Simulation summary

Cs3Be2PaO6 [P-3m1]; DFT-r2SCAN; in-plane (ab) hole effective mass 2.6 m₀
Rb3AcU2O9 [P-3m1, trigonal]; DFT-r2SCAN; in-plane (ab) hole effective mass 1.0 m₀; c-axis hole mass m_h,c 1.0 m₀
AgHg(CO3)2 [C2/c]; DFT-r2SCAN; m_h* (9° from a*) 2.3 m₀; m_h* (9° from c) 3.6 m₀; hole effective mass along the b axis 5.5 m₀
bismuth titanate [C2/m, monoclinic]; DFT-r2SCAN; hole effective mass along the b axis 1.0 m₀; effective hole mass parallel to a 1.1 m₀
Rb2(HTe)(SeH) [Pm, monoclinic]; r2SCAN+rVV10; m_h* (20° from a*) 1.4 m₀; hole effective mass along the b axis 1.4 m₀; m_h* (20° from c) 1.5 m₀
Rb2KOBr [P4/mmm, tetragonal]; r2SCAN+rVV10; in-plane (ab) hole effective mass 0.98 m₀; c-axis hole mass m_h,c 8.1 m₀
K2NaLiSe2 [Ibam, orthorhombic]; r2SCAN+rVV10; effective hole mass parallel to a 1.2 m₀; c-axis hole mass m_h,c 1.3 m₀
TlBiSnS3 [P21/m]; r2SCAN+rVV10; hole effective mass along the b axis 0.27 m₀; hole effective mass at 14 degrees from the crystallographic a direction 0.31 m₀; effective hole mass along a direction tilted 14° from the normal to the a–b plane 1.2 m₀
Cs3HSe2O8 [C2/m]; DFT-r2SCAN; m_h* (7° from c) 6.4 m₀; hole effective mass along the b axis 17 m₀; m_h* (7° from a*) 33 m₀
CaAg4Cl6 [Cm, monoclinic]; r2SCAN+rVV10; effective hole mass parallel to a 0.78 m₀; hole effective mass along the b axis 18 m₀; hole effective mass m_h* normal to the (001) plane 35 m₀
zinc polonide [P6_3mc, hexagonal]; r2SCAN+rVV10; in-plane (ab) hole effective mass 0.59 m₀; c-axis hole mass m_h,c 0.90 m₀
Y3CuSnSe7 [P6_3, hexagonal]; DFT-r2SCAN; in-plane (ab) hole effective mass 0.79 m₀; c-axis hole mass m_h,c 2.9 m₀
Y2AlCrO6 [P21/c]; r2SCAN+U; m*_h (10° off [10−1]) 3.9 m₀; hole effective mass along the b axis 7.3 m₀; m*_h (25° off [101]) 8.1 m₀
Rb2KZn2F7 [I4/mmm, tetragonal]; DFT-r2SCAN; in-plane (ab) hole effective mass 1.4 m₀
FeInGaO4 [Imma, orthorhombic]; r2SCAN+U; c-axis hole mass m_h,c 5.7 m₀; hole effective mass along the b axis 16 m₀; effective hole mass parallel to a 32 m₀
Na2Pr4O2Cl9 [P21/m]; DFT-r2SCAN; c-axis hole mass m_h,c 2.8 m₀; hole effective mass along the b axis 19 m₀
K2LiTl3Cl6 [C2/m, monoclinic]; r2SCAN+rVV10; m*_h (10° off [101]) 0.63 m₀; m*_h (10° off [10−1]) 5.5 m₀; hole effective mass along the b axis 6.8 m₀
BaSr2F7 [C2/m]; DFT-r2SCAN; hole effective mass at 20 degrees from the crystallographic a direction 4.4 m₀; m*_h (10° off [101]) 15 m₀; hole effective mass along the b axis 19 m₀
Rb2HfCl4F2 [C2/m, monoclinic]; r2SCAN+rVV10; hole effective mass along the b axis 1.8 m₀; m_h* (3° from a*) 3.6 m₀; m_h* (3° from c) 9.2 m₀
Ba2Mg2CuP3 [P6_3/mmc, hexagonal]; DFT-r2SCAN; in-plane (ab) hole effective mass 0.35 m₀; c-axis hole mass m_h,c 20 m₀
Rb2Ag2ThSe4 [C2/m]; r2SCAN+rVV10; hole effective mass along the b axis 0.36 m₀; effective hole mass parallel to a 2.3 m₀; hole effective mass m_h* normal to the (001) plane 35 m₀
Na3PdCr2Se6 [C2/m, monoclinic]; DFT-r2SCAN; hole effective mass along the b axis 1.2 m₀; m_h* (5° from a*) 1.3 m₀; m_h* (5° from c) 2.1 m₀
MgZnZrO4 [Imma, orthorhombic]; DFT-r2SCAN; c-axis hole mass m_h,c 1.8 m₀; effective hole mass parallel to a 2.0 m₀; hole effective mass along the b axis 4.5 m₀
CrRhBr6 [C2, monoclinic]; r2SCAN+U+rVV10; m_h* (8° from c) 2.3 m₀; hole effective mass along the b axis 3.2 m₀; m_h* (8° from a*) 4.8 m₀